First-principles data

Within DFT (PBEsol), In₂GaB₂AlAs₆ in No. 8 is found to have an energy of mixing from In2Ga3AlAs6 and In2B3AlAs6 in the Cm structure of -9.649 meV/atom.